{"compound": "anatase TiO2", "space_group": "I4_1/amd", "system": "vacant Ti site (VTi), charge -1, spin 1/2, about Cs symmetry, nucleus: Ti with 6 O at 1.80 to 2.23 Å, 3.18 Å from the atom with the most spin", "method": "HSE06", "remark": "this charge is never the stable one; the state is in doubt", "isotropic hyperfine parameter a for ⁴⁷Ti [MHz]": 1.14, "dipolar hyperfine constant T for ⁴⁷Ti (A∥ = a_iso + 2T) [MHz]": -0.05, "quadrupole coupling constant eQV_zz/h for titanium-47 [MHz]": 33.7, "EFG asymmetry parameter η": 0.64, "∫(ρ↑ − ρ↓) dV over the atom's Voronoi cell [electrons]": -0.004, "local p-channel spin population (PAW-sphere projection) [electrons]": -0.001}
{"compound": "the 180° domain wall on (11-20) in wurtzite CdSe", "system": "the armchair inversion boundary", "method": "r2SCAN+rVV10", "remark": "not checked against measurements; small changes of the gap are unreliable", "calculated bandgap (of a single domain, on the supercell's k-mesh) [eV]": 1.09, "calculated bandgap (with the walls, on the supercell's k-mesh) [eV]": 1.12, "valence band edge relative to the single-domain value [eV]": 0.01, "change in conduction band minimum from the single-domain value [eV]": 0.04}
{"compound": "bare Ru(0001)", "system": "tricarbonyl(trimethylenemethane)ruthenium adsorbed on a full inhibitor layer of pivalic acid (bound by tBuCOOH → C5H9O2* + ½ H2; 3.8 per nm²), less one molecule per cell,, 1.57 nm² cell, gas at 10 Pa", "method": "transition-state theory on optB88-vdW//r2SCAN+rVV10", "remark": "not checked against measurements; it binds more strongly between the inhibitors; with estimated vibrations", "common logarithm of the fraction of sites occupied by the intact molecule at equilibrium at 250 °C, disregarding reactions": -7.8}
{"compound": "V + Re system (two neutral atoms in free space)", "system": "lowest electronic state found, head-on collision, by centre-of-mass energy", "method": "scalar-relativistic PBE0", "remark": "not checked against measurements; lacks spin-orbit coupling, which matters here", "distance of closest approach r0 at E = 1 eV [Å]": 1.562, "distance of closest approach r0 at E = 3 eV [Å]": 1.506, "distance of closest approach r0 at E = 10 eV [Å]": 1.393, "distance of closest approach r0 at E = 30 eV [Å]": 1.242, "distance of closest approach r0 at E = 100 eV [Å]": 1.037}
{"compound": "α-cristobalite SiO2(101) with 4.9 Q3 silanols (single Si-OH) per nm²", "system": "reaction O-Mo(NtBu)2(NMe2)* + H → O-Mo(NtBu)2* + HNMe2 (ligand's removal by a hydrogen atom; following O-H* + Mo(NtBu)2(NMe2)2 → O-Mo(NtBu)2(NMe2)* + HNMe2; the grafted Mo is bonded to one O of the surface), 1.63 nm² cell", "method": "rev-vdW-DF2//r2SCAN+rVV10", "remark": "not checked against measurements; the surface has already gained unpaired spins", "reactant adsorption energy (negative if bound) [eV]": -0.93}
{"compound": "the gas-phase reaction Al(CH3CH(CH2)CH3)2(dmap) → Al(dmap) + CH3CH(CH3)CH2CH2CH(CH3)CH3", "system": "dmap: 1-dimethylamino-2-propoxide", "method": "CCSD(T)//PBE0-D3(BJ)", "remark": "not checked against measurements", "heat of reaction, ΔH, at 298 K [kJ mol⁻¹]": 142.9}
{"compound": "amorphous In-Ga-Zn oxide (In:Ga:Zn = 3:1:1)", "system": "O atom (bonded to 3 In and 1 Zn; 2.96 Å from the defect) at an O vacancy (charge +2; the missing O was bonded to 2 In and 1 Zn; nearest metals In at 2.6 Å, In at 2.6 Å, Zn at 2.9 Å, Ga at 3.1 Å and In at 3.5 Å)", "method": "r2SCAN", "remark": "such values missed their lab check; a learned potential made the glass; includes a lasting rearrangement of the glass", "C_Q(¹⁷O) [MHz]": -3.04, "EFG asymmetry parameter η": 0.89}
{"compound": "conversion of adsorbed TiNI2 and adsorbed hydrogen into adsorbed TiNI and adsorbed HI on N/Ti-terminated TiN(100)", "method": "harmonic transition-state theory on r2SCAN+rVV10//rev-vdW-DF2", "remark": "the same calculation in rev-vdW-DF2 missed its lab check on barriers; a lower minimum than the products' lies just after the saddle; only an estimate, as no saddle converged", "log10 of the reverse reaction rate per site in s⁻¹ at unit coverages and 300 °C": 13.1}
{"compound": "β-Si3N4(0001) surface terminated with 6.0 F and 6.0 NH per nm²", "system": "reaction Si* + F* + SiI4(g) → SiI* + SiFI3(g) at a top Si atom (originally bonded to 3 N and 1 F), 1.50 nm² cell", "method": "rev-vdW-DF2//r2SCAN+rVV10", "remark": "not checked against measurements", "ligand uptake energy (negative = exothermic) [eV]": 0.30}
{"compound": "amorphous HfO2 with 6.7 OH/nm²", "system": "reaction O-H* + HfCp2Me2 → O-Hf(C5H5)Me2* + CpH (HfCp2Me2 = bis(cyclopentadienyl)dimethylhafnium) at a full inhibitor layer of acetylacetone (enol) (bound by Hacac + OH* → C5H7O2* + H2O; 3.3 per nm²), 1.19 nm² cell, gas at 10 Pa", "method": "transition-state theory on r2SCAN+rVV10", "remark": "not checked against measurements; from a constrained structure, not a true saddle; one patch of a glass that a learned potential made; the final products' energy is unknown; with estimated vibrations", "base-10 logarithm of the per-site net rate in s⁻¹ at 150 °C, assuming no competing reactions": -45.6, "base-10 logarithm of the per-site net rate in s⁻¹ at 250 °C, assuming no competing reactions": -37.4, "base-10 logarithm of the per-site net rate in s⁻¹ at 350 °C, assuming no competing reactions": -31.8}
{"compound": "Si2CN4", "space_group": "Aea2", "system": "Ge on the C site (GeC)", "method": "DD-RSH-CAM", "remark": "this charge state isn't settled", "nearest-neighbour distance dNN of Ge (neighbour: N), charge +2 [Å]": 1.72, "distance of the Ge atom from the lattice site, charge +2 [Å]": 0.96, "nearest-neighbour distance dNN of Ge (neighbour: N), charge +1 [Å]": 1.67, "distance of the Ge atom from the lattice site, charge +1 [Å]": 1.01, "nearest-neighbour distance dNN of Ge (neighbour: N), charge 0 [Å]": 1.63, "distance of the Ge atom from the lattice site, charge 0 [Å]": 0.15}
{"compound": "MoO(ads) on Mo(110)", "method": "optB88-vdW//rev-vdW-DF2", "remark": "the same calculation in rev-vdW-DF2 missed its lab check", "formation energy E_f with respect to solid molybdenum and gaseous H2O and H2 [eV]": -0.41}
{"compound": "Co", "space_group": "P6_3/mmc", "system": "under a constant hydrostatic pressure of 4 GPa, in tension along [2-1-10], other stresses relaxed, stress and strain counted from the hydrostatic state", "method": "r2SCAN", "remark": "not checked against measurements; the functionals may not fail in the same way", "ideal tensile strength (first maximum of the true stress) [GPa]": 4.21, "engineering strain corresponding to the ideal tensile strength [%]": 3.1}
{"compound": "bare RuAl(110)", "system": "Ru atom (bonded to 4 O, and to 2 Al and 2 Ru of the surface) of intact adsorbed RuO4, coverage 1.00 per nm²", "method": "r2SCAN ΔSCF on r2SCAN+rVV10 geometries", "remark": "its lab check passed, but had no case like this; partly dissociated, with a bond stretched by over 18%; at best metastable, as a reacted form is lower; less sure for a transition metal in a compound", "Ru 3d5/2 chemical shift referenced to the substrate's own Ru 3d5/2 line [eV]": 0.92, "initial-state Ru 3d5/2 chemical shift referenced to the substrate signal [eV]": 1.11, "final-state contribution to the Ru 3d5/2 core-level shift relative to the substrate peak [eV]": -0.19}
{"compound": "amorphous Al2O3 with 7.2 OH/nm²", "system": "reaction O-H* + Mo(NtBu)2(NMe2)2 → O-Mo(NtBu)2(NMe2)* + HNMe2 (Mo(NtBu)2(NMe2)2 = bis(tert-butylimido)bis(dimethylamido)molybdenum) at a full inhibitor layer of bis(dimethylamino)dimethylsilane (bound by SiMe2(NMe2)2 + H* → SiC4H12N* + C2H7N; 1.8 per nm²), 1.11 nm² cell, gas at 10 Pa", "method": "transition-state theory on HSE06-D3(BJ)//r2SCAN+rVV10", "remark": "not checked against measurements; an unconfirmed saddle; crowded by its periodic images; one patch of a glass that a learned potential made; the slab has a lower form; with estimated vibrations", "Arrhenius activation energy at 250 °C, relative to the adsorbed state [eV]": 1.22, "log10 of the surface reaction rate constant relative to the adsorbed state, k in s⁻¹, T = 250 °C": -2.2}
{"compound": "wurtzite ZnO doped with 8.33% Cd on the cation sites", "system": "stress-free, one quasi-random Zn44Cd4O48 cell, uniform polarization reversal through the layered hexagonal structure", "method": "r2SCAN+rVV10", "remark": "this method missed its lab check; real films switch at far lower fields", "forward-switching intrinsic Ec, from the steepest gradient of the energy–polarization path [MV/cm]": 17.2, "Ec (intrinsic, max. path slope, backward) [MV/cm]": 17.3}